Q: What does MS-PBEl give for In3AlSb2As2 (Amm2)?
A: The In3AlSb4–In3AlAs4 mixing energy (Amm2 endmembers as reference) is 27.46 meV/atom.